{"formula": "a-InGaZnO4 model prepared by cooling at 270 K/ps", "case": "In atom (neighbours O at 2.01, 2.11, 2.15, 2.19 and 2.37 Å; nearest metal Ga at 3.00 Å; 2.38 Å from the defect) at an O vacancy (charge +2; the missing O was bonded to 1 In, 1 Ga and 2 Zn; nearest metals Ga at 2.2 Å, In at 2.4 Å, Zn at 2.7 Å, Zn at 2.9 Å and Ga at 3.3 Å)", "xc": "HSE06 on r2SCAN geometries", "remark": "such values missed their lab check, which had only other elements; a learned potential made the glass; the sign means little, as η is near 1", "quadrupole coupling constant C_Q of ¹¹⁵In [MHz]": 389, "asymmetry parameter of the nuclear quadrupole interaction": 0.99}
{"formula": "Mo adatom on a free-standing 1H-NbS2 monolayer containing a single top-layer S vacancy", "case": "at the lowest-energy site", "xc": "rev-vdW-DF2", "out-of-plane position relative to the sheet center plane [Å]": 1.35, "Bader partial charge of molybdenum [e]": 0.66, "local magnetic moment on the Mo atom from Hirshfeld partitioning [μB]": 0.00, "N↑ − N↓ [μB]": 0, "closest Mo–S distance [Å]": 2.35, "closest Mo–Nb distance [Å]": 2.57}
{"formula": "gas-phase reaction [ScF3]2 → 2 ScF3", "xc": "PBE0-D3(BJ)", "remark": "not checked against measurements", "ΔH_diss at 298 K [kJ mol⁻¹]": 231.6, "entropy change of the reaction at 298 K and 1 bar [J/(mol K)]": 169}
{"formula": "dissociation step *cyclo[CH(SiH2)CHCHCHCH] → *C5H5 + *SiH2 on MoSi2(10-11) (hexagonal, Si-terminated)", "xc": "r2SCAN+rVV10//rev-vdW-DF2", "remark": "the same calculation in rev-vdW-DF2 missed its lab check; no saddle was found on the path", "ΔE_max of the proposed path vs. adsorbed reactant [eV]": 0.95}
{"formula": "NbN", "sg": "P-6m2, no. 187", "case": "Si_Nb defect", "xc": "PBEsol on r2SCAN geometries", "remark": "not checked against measurements", "dissolution energy of Si with elemental bulk Si and Nb as reference states [eV]": 3.87}
{"formula": "surface reaction TaBr* + H* → Ta* + HBr* on the Al-terminated Al3Ta(110) surface", "xc": "harmonic transition-state theory on optB88-vdW//rev-vdW-DF2", "remark": "the same calculation in rev-vdW-DF2 missed its lab check on barriers; a lower minimum lies just before the saddle", "base-10 logarithm of the per-site forward rate constant in s⁻¹ at 200 °C and unit coverages": -9.0, "base-10 logarithm of the per-site forward rate constant in s⁻¹ at 300 °C and unit coverages": -5.1, "base-10 logarithm of the per-site forward rate constant in s⁻¹ at 400 °C and unit coverages": -2.4}
{"formula": "Mo2Ni6P3", "sg": "Pmmn, no. 59", "case": "r2SCAN cell and atomic positions, with b > c > a", "xc": "LAK + Boltzmann transport with a constant relaxation time", "remark": "the same calculation in r2SCAN missed its lab check on Hall coefficients for a constant mean free path", "295 K ordinary Hall coeff. (low field, B along a, − for electrons, + for holes) [×10⁻¹⁰ m³/C]": 0.775, "ordinary RH at 295 K (H ∥ b, low-field limit, negative if electron-like) [×10⁻¹⁰ m³/C]": 7.25, "normal Hall coefficient at 295 K in a weak magnetic field parallel to c (negative for n-type conduction) [×10⁻¹⁰ m³/C]": 3.60, "directional mean of the ordinary Hall coefficient for ωcτ ≪ 1 at 295 K (RH < 0 for electrons) [×10⁻¹⁰ m³/C]": 3.88}
{"formula": "first intermediate in the aqueous cleavage of the Si-O bond of Si(OH)2F-OSiH3 (a cluster model of SiO2) by water (helped by H3PO4)", "case": "3 further explicit waters, etchant at 1 mol/L, associative path; at this point: adduct", "xc": "ωB97M-V/SMD//B3LYP-D4", "Si(central)–O(leaving) Wiberg index": 0.70, "IAO net charge q(Si) of the central atom [e]": 1.94, "IAO-derived partial atomic charge on the O being displaced [e]": -1.02}
{"formula": "Si(100)-(2×1), with one OH and one H on each dimer, and every OH on the same side of the row", "case": "reaction O-H* + SiH2(NEt2)2 → O-SiH2(NEt2)* + HNEt2 (first ligand exchange), 1.18 nm² cell", "xc": "r2SCAN+rVV10", "remark": "this method missed its lab check on barriers", "overall energy barrier including desorption (largest rise from any state to a later one) [eV]": 0.48}
{"formula": "single Mo adatom on the W(110) surface whose outermost layer is one-quarter Zn", "xc": "r2SCAN+rVV10", "remark": "this method missed its lab check on metal adatoms; the added element's arrangement is assumed", "adsorption energy relative to the free atom (negative = bound) [eV]": -5.139}
{"formula": "clean Rh(111)", "case": "C atom (bonded to 3 H and N; one of 8 alike) of intact adsorbed Zr(NMe2)4, at a coverage of 1.01/nm²", "xc": "r2SCAN on r2SCAN+rVV10 geometries", "ground-state Bader charge of C [e]": 0.28, "QTAIM charge of C in the presence of the core hole, including the hole's charge [e]": -0.80, "Bader electrons gained by the adsorbate upon core-hole creation (overestimates the charge transfer)": 0.58, "peak-to-peak variation of the initial-state carbon 1s shift among like atoms [eV]": 0.38}
{"formula": "free-standing (101) slab of polar orthorhombic (Pca21) Hf0.5Zr0.5O2 with 8 cation layers", "case": "spontaneous polarization along c, Hf/Zr/Hf/Zr plane sequence, top and bottom surfaces each with 4 H2O added per 37 Å²", "xc": "r2SCAN on r2SCAN+rVV10 geometries", "remark": "not checked against measurements", "ΔE_bulk of the parent phase relative to the m-phase (P21/c) [meV per cation]": 54.6}
{"formula": "CaCu5-type YCu5", "case": "single-crystalline, (11-20) top surface, I ∥ [0001], specularity parameter p = 0 at all surfaces", "xc": "r2SCAN + a Boltzmann size-effect model", "remark": "not checked against measurements; its bulk resistivity comes from a calculation that missed its lab check", "resistivity of a 5 nm wide square wire at 295 K [μΩ cm]": 13.6, "resistivity of a 10 nm wide square wire at 295 K [μΩ cm]": 9.40, "resistivity of a 20 nm wide square wire at 295 K [μΩ cm]": 7.31}
{"formula": "the reaction Al(CH3)(Cp)* → Al(Cp)* + CH3* on Al-terminated RuAl(100)", "xc": "RPBE//rev-vdW-DF2", "remark": "the saddle has no imaginary mode on a rigid slab", "forward activation barrier from the adsorbed reactant [eV]": 0.29}
{"formula": "hydrogenated amorphous silicon carbide (a-SiC:H, 42 at.% H, Si40C44H60 cell)", "case": "reaction Si-CH3 + HF → Si-F + CH4 of one molecule with one Si-CH3 bond, at one 1.89 Å bond picked for a low product, with the attacked Si bonded to 4 C, and the leaving C to 3 H and 1 Si at angles of 104°, 109° and 122° to the bond", "xc": "r2SCAN on r2SCAN+rVV10 geometries", "remark": "not checked against measurements; the glass is a bond-switching model", "energy of the pre-reaction complex relative to the gas-phase molecule and the bare glass [eV]": -0.31}
{"formula": "the gas-phase dissociative ionization e⁻ + Ru(CO)3(OH2) → Ru(CO)3 + H2O⁺ + 2 e⁻", "xc": "B2GP-PLYP-D3(BJ)//ωB97X-D3(BJ)", "remark": "not checked against measurements", "Eth (thermochemical, 0 K) [eV]": 13.51}
{"formula": "rutile TiO2", "case": "Co_i defect", "xc": "r2SCAN with HSE06 band edges", "remark": "a lower state may be missing; a further charge may be stable", "upper limit of the stable charge-state range [e]": 4, "lowest stable charge state [e]": 0.00}
{"formula": "gas-phase DEA reaction SnH3Br + e⁻ → SnH3 + Br⁻", "xc": "ωB97M-V//ωB97X-D3(BJ)", "remark": "not checked against measurements", "Eth (thermochemical, 0 K) [eV]": 0.10}
{"formula": "(11-25) twin boundary of WC (WC structure)", "xc": "RPBE", "remark": "not checked against measurements", "grain-boundary energy, γGB [J/m²]": 3.615}
{"formula": "polar orthorhombic (Pca21) ZrO2 with Ca on 9.38% of the cation sites and compensating vacancies on 4.69% of the O sites", "case": "stress-free, one quasi-random Zr29Ca3O61 cell, single domain, axis 1 the long one and 3 along the polarization as counted from fluorite", "xc": "DFT (PBEsol)", "remark": "not checked against measurements; the polar phase is strongly distorted", "elastic modulus C44 [GPa]": 62, "elastic modulus C55 [GPa]": 60, "elastic modulus C66 [GPa]": 74}
{"formula": "zinc-blende SiC", "case": "Ni_Si defect, net spin moment: 2 μB for charge 0, 3 μB for charge -1", "xc": "r2SCAN meta-GGA", "remark": "such values missed their lab check", "PL FWHM (0 K, electron capture, initial charge 0) [eV]": 0.34, "luminescence band width at 0 K for capture of a hole by the defect with charge -1 [eV]": 0.31}
{"formula": "gaseous Cu(thd)", "case": "thd: 2,2,6,6-tetramethyl-3,5-heptanedionato", "xc": "PBE0-D3(BJ)", "dipole moment [D]": 0.56, "HOMO level [eV]": -5.82, "calculated H-L gap [eV]": 4.56, "ZPVE [kJ mol⁻¹]": 741.5, "S°(298 K) [J/(mol K)]": 523, "strongest infrared absorption peak, harmonic wavenumber [cm^-1]": 1450}
{"formula": "polar orthorhombic (Pca21) ZrO2 with Gd on 3.12% of the cation sites and F on 1.56% of the anion sites", "case": "stress-free, one quasi-random Zr31GdO63F cell, single domain, axis 1 the long one and 3 along the polarization as counted from fluorite", "xc": "DFT (PBEsol)", "remark": "not checked against measurements", "elastic modulus C44 [GPa]": 80, "elastic modulus C55 [GPa]": 82, "elastic modulus C66 [GPa]": 117}
{"formula": "amorphous Al2O3 with 7.2 OH/nm²", "case": "reaction O-H* + SiH3(nBu) → O-SiH2(nBu)* + H2 (SiH3(nBu) = butylsilane), 10 Pa gas pressure, 1.11 nm² cell", "xc": "transition-state theory on optB88-vdW//r2SCAN+rVV10", "remark": "not checked against measurements; one patch of a glass that a learned potential made; the slab has a lower form", "log10 of the rate coefficient for desorption of the gaseous product in s⁻¹ at 250 °C": 12.9}
{"formula": "oxidative addition reaction Ni(CO)3 + SiH2Cl2 → Ni(SiH2Cl)Cl(CO)3 in the gas phase", "xc": "PBE0-D3(BJ)//ωB97X-D3(BJ)", "remark": "the same calculation in ωB97M-V missed its lab check on activation energies", "ΔH‡(298 K) relative to separated reactants on the singlet surface [kJ mol⁻¹]": 97.9}
{"formula": "wurtzite AlN with B on 20.8% of the cation sites", "case": "stress-free, one quasi-random Al38B10N48 cell, lowest unconstrained path found for polarization reversal in 48 formula units", "xc": "r2SCAN meta-GGA", "remark": "not checked against measurements", "ferroelectric switching barrier [meV per formula unit]": 84.0}
{"formula": "L21 Ni2ZrAl", "xc": "r2SCAN meta-GGA", "remark": "not checked against measurements; the lattice has imaginary phonons at 295 K in one or more functionals", "Ni d-state weight in the summed PDOS at EF [%]": 52}
{"formula": "H transfer from adsorbed NH2 to the Ni/Si-terminated NiSi(010) surface (unit cell with b < a < c) to give NH* and H*", "xc": "rev-vdW-DF2", "remark": "this method missed its lab check", "forward activation barrier from the adsorbed reactant [eV]": 1.07}
{"formula": "P substituting for Ni at the Σ11 (113)[1-10] symmetric tilt grain boundary in fluorite NiSi2", "case": "one solute atom per 0.72 nm²", "xc": "RPBE", "remark": "not checked against measurements", "minimum segregation energy over all sites, relative to a substitutional site in bulk NiSi2 (negative if bound) [eV]": -1.20}
{"formula": "excess Ru atom in non-crystalline ZrO2", "case": "midgap Fermi level", "xc": "PBEsol on r2SCAN geometries", "remark": "not checked against measurements; a learned potential made the glass", "stable charge state q [e]": 2}
{"formula": "Pd5SnP", "sg": "P4/mmm, no. 123", "case": "r2SCAN-optimized geometry", "xc": "HSE06 + Boltzmann transport with a constant relaxation time", "remark": "the same calculation in r2SCAN missed its lab check on Hall coefficients for a constant mean free path; the mean Hall coefficient's sign depends on the scattering that is assumed", "295 K ordinary Hall coeff. (low field, B along a, − for electrons, + for holes) [×10⁻¹⁰ m³/C]": 1.81, "normal Hall coefficient at 295 K in a weak magnetic field parallel to c (negative for n-type conduction) [×10⁻¹⁰ m³/C]": -1.06, "directional mean of the ordinary Hall coefficient for ωcτ ≪ 1 at 295 K (RH < 0 for electrons) [×10⁻¹⁰ m³/C]": 0.854}
{"formula": "decomposition of CH2NH2* to CH2NH* and H* on the Sc/Si-terminated (010) surface of ScSi indexed with c < a < b", "xc": "harmonic transition-state theory on r2SCAN+rVV10//rev-vdW-DF2", "remark": "the same calculation in rev-vdW-DF2 missed its lab check on barriers", "log10 kf(200 °C) in s⁻¹": 2.8, "log10 kf(300 °C) in s⁻¹": 4.6, "log10 kf(400 °C) in s⁻¹": 5.8, "log10 of the backward rate constant in site⁻¹ s⁻¹ at 300 °C and unit coverages": 2.8}